InTlF3 (110) in C2/m, monoclinic, 8.4 Å thick film by r²SCAN+SOC (remark: doubtful: it includes the strain energy of another functional's geometry) -> specific surface energy 0.2 J m⁻²
Nb2WReSe8 in Pmm2 by r²SCAN+rVV10 -> lattice constant a 3.409 angstrom, lattice parameter b 12.79 angstrom, c-axis length 5.844 angstrom